First-principles data

Compound & Symmetry & Method & Remark & Result \\
\hline
BeCdZn2S4 & R3m & PBEsol & - & wavenumber of the lowest-lying optical phonon at the Brillouin zone centre (negative if imaginary) 42.05 cm⁻¹; average high-frequency dielectric constant 6.019; n_∞ (orientational average) 2.454; linear birefringence (e-ray index minus o-ray index) 0.054 \\
ordered K0.4Na0.6H & C2/m & r2SCAN+SOC & - & electron effective mass m* 0.57 mₑ \\
Cs2SN2 & R-3m & BEEF-vdW & - & harmonic average of the effective mass of holes over crystal directions 2.153 mₑ; Voigt–Reuss–Hill shear modulus 7.26 GPa; aggregate Young's modulus Y (VRH) 18.47 GPa; single-crystal elastic constant C11 22.87 GPa; single-crystal elastic constant C12 9.13 GPa \\
Ir10NiPt & I4/mmm & PBEsol & - & mean atomic volume 13.9 Å^3/atom \\
SnPbTe2 & Pmmn & HSE06 & - & calculated electronic band gap 0.66 eV \\
RuCu3Ni2Pt2 & Fmmm & PET-OMat-S (machine-learned potential) & - & polycrystalline transverse sound velocity 2.346 km/s; Debye temperature (elastic) 334.5 K \\
CoNi2Cd3 & P4/mmm & HSE06 & - & mean atomic volume 14.7 Å^3/atom \\
LaScSi & I4/mmm & HSE06 & doubtful: it includes the strain energy of another functional's geometry & E_form -0.72 eV/atom \\
MgPbSn2Te4 & P2/m & vdW-DF-cx & doubtful: the gap is so narrow that the bands may be crossed or inverted & calculated electronic band gap 0.04 eV \\
AuYP & P-6m2 & PBEsol & - & Debye temperature (elastic) 294.1 K \\
In4AuAgCa6 & I4/mmm & PBEsol & - & bulk modulus B_0 42 GPa \\
BiPbAu & P3m1 & PET-OMat-S (machine-learned potential) & - & E_form -0.03 eV/atom \\